DFT results

1. gaseous CF2Br, name: bromodifluoromethyl radical: binary-encounter-Bethe (BEB) theory on Hartree-Fock orbitals with an ωB97M-V threshold (remark: not checked against measurements) electron-impact ionization rate coefficient (Maxwellian electrons, kT = 2 eV) 1.2e-16 m³/s, electron-impact ionization rate coefficient (Maxwellian electrons, kT = 3 eV) 1.1e-15 m³/s, electron-impact ionization rate coefficient (Maxwellian electrons, kT = 5 eV) 7.3e-15 m³/s, electron-impact ionization rate coefficient (Maxwellian electrons, kT = 10 eV) 4.1e-14 m³/s
2. N on O's site in a stack of amorphous HfO2 between W(110) electrodes with 6.2 more O per nm², 1.3 Å from the electrode's outer plane at interface 1, at a site bonded to 1 Hf + 2 W, 8.8×10¹³ per cm²: r2SCAN (remark: one site in one model; only its sign was checked against measurements) shift of the electron barrier (positive if the effective work function rises) 0.01 eV
3. the gas-phase dissociative ionization e⁻ + NEt3 → CH3CHN(CH2CH3)2 + H⁺ + 2 e⁻, parent molecule: triethylamine: CCSD(T)//ωB97X-D3(BJ) thermochemical threshold energy at 0 K 17.43 eV
4. reaction RhCp(CO)2* → RhCp(CO)* + CO* on Al/Rh-terminated RhAl(110): rev-vdW-DF2 Rh-C distance in the transition state (breaking bond) 3.04 Å, magnitude of the transition state's imaginary frequency (rigid slab) 35 cm-1, net Bader charge on the adsorbate in the transition state -0.71 e, zero-point correction to the forward barrier -0.01 eV
5. the gas-phase protolysis AlH(CH3)2 + HCOOH → Al(HCOO)(CH3)2 + H2: transition-state theory with Eckart tunneling on PBE0-D3(BJ)//ωB97X-D3(BJ) (remark: the same calculation in ωB97M-V missed its lab check on rates; in ωB97M-V at 300 °C it's limited by collisions, so only an upper bound; part of the path wasn't followed, so the barrier may be higher; overstated, as the saddle lies below the reactants) log10 of the rate constant in cm³ molecule⁻¹ s⁻¹ (100 °C, high-pressure limit) -9.4, log10 of the rate constant in cm³ molecule⁻¹ s⁻¹ (200 °C, high-pressure limit) -9.3, log10 of the rate constant in cm³ molecule⁻¹ s⁻¹ (300 °C, high-pressure limit) -9.3, log10 of the rate constant in cm³ molecule⁻¹ s⁻¹ (400 °C, high-pressure limit) -9.2
6. clean (001) face of TiSi2 in the C54 structure, C atom (bonded to H, O and 2 C) of intact adsorbed AlMe2(OiPr), adsorption density 0.64 nm⁻²: r²SCAN+rVV10 (remark: the thin slab distorts; the surface is metastable, as it has a lower form; a bond of the surface opens) bond length C-H 1.10 Å, bond length C-O 1.45 Å, bond length C-C 1.52 Å, height above the adsorbate-free surface's top heavy atom 3.3 Å
7. h-BN, Pd replacing B (Pd_B), μi = μi(pure element) for every species: HSE06 (remark: a hybrid suits this metal reservoir poorly; not checked against measurements) formation energy with Fermi level at valence band top (charge -3) 20.97 eV
8. neutral Mn atom interacting with a neutral Ni atom in vacuum, pair energy minus the sum of the isolated-atom energies, lowest state found: scalar-relativistic MP2 (remark: not checked against measurements; less sure, as one determinant describes the pair poorly; far from CCSD(T), as second order isn't enough) interaction energy (1.4 Å apart) 7.563 eV
9. reaction N2* → 2 N* on Si-terminated hexagonal MoSi2(10-11): RPBE//rev-vdW-DF2 energy of the transition state relative to the gas-phase reactant 1.44 eV
10. NO on CsCl-structured RuSi(110), mixed Ru/Si termination: rev-vdW-DF2 shortest bond from adsorbate N to surface Ru 1.77 Å, N-O bond length within the adsorbate 1.16 Å
11. reaction ring-C6* → chain-C6* on Si-terminated PtSi(011) (axes b < a < c), chain-C6: a chain of bare carbon atoms, ring-C6: a ring of bare carbon atoms: rev-vdW-DF2 (remark: the surface itself rearranges) C-C distance in the transition state (breaking bond) 1.90 Å, magnitude of the transition state's imaginary frequency (rigid slab) 439 cm-1, net Bader charge on the adsorbate in the transition state -2.64 e, zero-point correction to the forward barrier -0.05 eV
12. bare Co(0001), reaction Ru(EtCp)2 → C14H17Ru* + H* (by C-H scission; Ru(EtCp)2 = bis(ethylcyclopentadienyl)ruthenium) at a full inhibitor layer of acetylacetone (enol) (bound by Hacac → C5H7O2* + ½ H2; 2.7 per nm²), 1.47 nm² cell, gas at 10 Pa: transition-state theory on r²SCAN+rVV10 (remark: not checked against measurements; assumes that the H is carried off; the inhibitors move aside, over an unknown barrier; with estimated vibrations) log10 of the net rate per site in s⁻¹, ignoring competing reactions (150 °C) -23.4, log10 of the net rate per site in s⁻¹, ignoring competing reactions (250 °C) -19.2, log10 of the net rate per site in s⁻¹, ignoring competing reactions (350 °C) -16.3
13. lanthanum- and yttrium-doped Pca2_1 HfO2 with the two dopants on 6.25% and 6.25% of the cation sites respectively and 3.12% of the O sites vacant for charge compensation, zero stress, single Hf28La2Y2O62 SQS, homogeneous polarization switching via Pbcm, O ions crossing the cation planes: HSE06 on r²SCAN+rVV10 geometries calculated band gap (at the transition state) 5.1 eV
14. polar-face SiO2/4H-SiC interface model 3, Si atom (bonded to 4 O at 1.61 to 1.63 Å; 5.3 Å into the amorphous SiO2 from the interface at the C face (000-1) of 4H-SiC) in a stack: r²SCAN ΔSCF on HSE06 geometries (remark: atoms' shifts narrowly missed their lab check; one small model of the interface; the frozen core made Si's shifts 12% too large in test molecules; includes this model's interface dipole) core-level Si 2p binding-energy shift (relative to the mean line inside the 4H-SiC) 2.99 eV
15. freestanding (111)-oriented monoclinic ZrO2 (P21/c) thin film with a thickness of 5 cation layers, adsorbate density 4 H2O/49 Å² on each face: one-shot HSE06 on r²SCAN+rVV10 orbitals and geometries (remark: not checked against measurements; sensitive to the arrangement of H; the k-mesh can miss a band edge) ionisation energy (mean of both faces) 7.14 eV, electron affinity (mean of both faces) 1.67 eV, calculated band gap (counting any surface states) 5.5 eV
16. amorphous Si2N2O with 1.7 NH2, 3.4 OH and 3.4 NH per nm², etch step (*NH)2(*O)SiF + HF(g) + HF(g) → (*NH)(*O)SiF2 + *NH2 + HF(g) (HF breaking the Si-N back bond, with a second HF as the proton's relay), at the Si that starts bonded to F at 1.59, O at 1.64, N at 1.69 and N at 1.71 Å, whose 1.71 Å bond breaks, 1.18 nm² cell: r²SCAN+rVV10 (remark: its edge-sharing tetrahedra may be unusually reactive; one patch of a glass that a learned potential made; one site of one small amorphous model; the surface is metastable, as it has a lower form) calculated gap of the thin slab with its surface states (after the step, with any gaseous product gone) 4.40 eV
17. product complex of the gas-phase ligand exchange Cu(acac)2 + BH3 → CuH(acac) + BH2OC(CH3)(CHC(CH3)(O)), doublet; acac: acetylacetonate: ωB97X-D3(BJ) B-O distance (bond that the reaction forms) 1.51 Å, B-O Mayer bond order (bond that the reaction forms) 1.70
18. rearranged form of amorphous SiO2 with F, one impact of a neutral 5 eV H atom, incident along the normal, on a line that passes 0.56 Å from F 1.4 Å below the top and 0.92 Å from Si 2.3 Å below the top, slab at 0 K, depths below the host's highest atom, negative above it: r²SCAN molecular dynamics (remark: one trajectory, not a mean; a learned potential made the glass) kinetic energy of the slab (at 13 fs) 0.59 eV, kinetic energy of the slab (at 15.3 fs) 0.54 eV, kinetic energy of the slab (at 22 fs) 0.39 eV, kinetic energy of the slab (at 29.2 fs) 0.55 eV, kinetic energy of the slab (at 37.5 fs) 0.45 eV, kinetic energy of the slab (at 46.2 fs) 0.87 eV
19. bare p(2x2) Si(100) slab with buckled Si–Si dimers, band of the rock of CH3 bonded to N (mixed with the rock of CH3 bonded to C; the lower in wavenumber of 2 such; 7 modes per cell) at the reacting site after the step Hf(NEtMe)4 → Hf(NEtMe)3* + NEtMe*, in-plane cell area of 1.2 nm²: PBEsol (remark: not checked against measurements; the product may have lower forms) infrared intensity (per cell, field normal to the surface) 5.2 km/mol
20. bare Cu(111) versus amorphous SiO2 with 4.1 OH per nm², initial uptake of RuO4 after the inhibitor trimethoxy(phenyl)silane (100 Pa; a full layer wherever it stays), precursor at 10 Pa: transition-state theory on optB88-vdW//r²SCAN+rVV10 (no better than guessing on published processes) (remark: r2SCAN+rVV10 missed its lab check on sticking probabilities; first steps on ideal surfaces, not a film's selectivity; one patch of a glass that a learned potential made; the slab has a lower form; this approach missed its lab check on selectivity; uptake on Cu(111) may be too high) log10 of the uptake rate on Cu(111) over that on SiO2 (250 °C) 6.0, log10 of the uptake rate on Cu(111) over that on SiO2 (350 °C) 6.0
21. HF2⁻-induced rupture of the Si–Si bond in the model SiGe cluster SiH2(OH)-Si(SiH3)2GeH3 in water, 3 extra explicit H2O, [etchant] = 1 M, associative pathway: PBE0-D3(BJ)/SMD//B3LYP-D4 (remark: this method missed its lab check) Gibbs energy of the reactant complex relative to the separated reactants (25 °C) 19.1 kJ/mol, Gibbs energy of the first intermediate relative to the separated reactants (adduct, 25 °C) 61.8 kJ/mol, Gibbs energy of the second transition state relative to the separated reactants (Si-F forms, Si-O breaks and H transfer, 25 °C) 78.9 kJ/mol, Gibbs energy of the second intermediate relative to the separated reactants (adduct, 25 °C) 24.4 kJ/mol, Gibbs energy of the third transition state relative to the separated reactants (Si-Si breaks and H transfer, 25 °C) 56.8 kJ/mol, Gibbs energy of the third intermediate relative to the separated reactants (with the bond broken and a new group on the center, 25 °C) 24.3 kJ/mol
22. W(110) with adsorbed SiF4 and no other surface species or termination layer, molecular adsorption, coverage 0.88 nm⁻²: vdW-DF2 (remark: partly dissociated, with a bond stretched by over 18%; at best metastable, as a reacted form is lower in r2SCAN+rVV10) shortest bond from adsorbate Si to surface W 2.61 Å
23. Y-substituted polar orthorhombic Hf0.5Zr0.5O2 with Y on 6.25% of cation sites and 1.56% of the O sites vacant to compensate it, film orientation (001), biaxial strain 0%, one Hf15Zr15Y2O63 SQS, switching path: uniform, via Pbcm, oxygen through the cation planes: PBEsol (remark: the same calculation in r2SCAN+rVV10 missed its lab check; real films switch at far lower fields) intrinsic coercive field from the path's steepest slope (forward) 17.7 MV/cm, intrinsic coercive field from the path's steepest slope (backward) 16.9 MV/cm
24. the bcc Mo(110) / 4 atomic planes of rock-salt TaC(001) / bcc Mo(110) junction, listed from the bottom up, matched at 7:5:7 surface cells, strained by up to 0.8%, each crystal's close-packed rows turned from the last one's by 9° then 9°: r2SCAN (remark: an idealized interface) interlayer spacing (between the TaC and the upper Mo) 2.18 Å, shortest C-Mo distance (between the TaC and the upper Mo) 2.14 Å, shortest Ta-Mo distance (between the TaC and the upper Mo) 2.63 Å
25. reaction Ta(CH3)3Cl2* + H* → Ta(CH3)3Cl* + HCl* on Al-terminated Al3Ta(110): harmonic transition-state theory on RPBE//rev-vdW-DF2 (remark: only an estimate, as no saddle converged) log10 of the backward rate constant in s⁻¹ (300 °C, per site at unit coverages) 4.9
26. Al(C2H5)I(ads) → AlI(ads) + C2H5(ads) on γ-TiAl(110) with Al termination: rev-vdW-DF2 (remark: this method missed its lab check) activation barrier from the adsorbed reactant 0.38 eV
27. gaseous Si(iBu)Cl3⁺, doublet, cation of: trichloro(isobutyl)silane: ωB97X-D3(BJ) zero-point energy 3.423 eV
28. aqueous cleavage of the Si-O bond of Si(OH)3-OSiH3 (a cluster model of SiO2) by water (helped by acetic acid), 3 extra explicit H2O, [etchant] = 1 M, associative pathway: r²SCAN-D4/SMD//B3LYP-D4 (remark: this method missed its lab check) Gibbs energy of the fourth transition state relative to the separated reactants (Si-O breaks, 25 °C) 71.4 kJ/mol, Gibbs energy of the product complex relative to the separated reactants (25 °C) 20.5 kJ/mol
29. TiHF on N/Ti-terminated TiN(100): rev-vdW-DF2 shortest bond from adsorbate Ti to surface N 1.85 Å, shortest bond from adsorbate Ti to surface Ti 2.89 Å, shortest bond from adsorbate F to surface Ti 2.21 Å, shortest bond from adsorbate H to surface Ti 1.97 Å, Ti-F bond length within the adsorbate 1.91 Å, Ti-H bond length within the adsorbate 1.88 Å
30. transfer of SiH2 from adsorbed cyclo[C(CH2CH3)(SiH2)CHCHCHCH] to the (Ni,Si)-terminated (111) face of NiSi to leave an adsorbed EtCp ligand: optB88-vdW//rev-vdW-DF2 (remark: not checked against measurements) reaction energy (each species adsorbed separately) -0.81 eV
31. Σ13 CSL boundary in fcc Cu (symmetric tilt, (431) plane, [-111] axis): r2SCAN shortest Cu-Cu distance 2.29 Å
32. dissociative attachment process e + Ir(O)H2 → H⁻ + Ir(O)H in the gas phase: ωB97M-V//ωB97X-D3(BJ) (remark: not checked against measurements) thermochemical threshold energy at 0 K 2.19 eV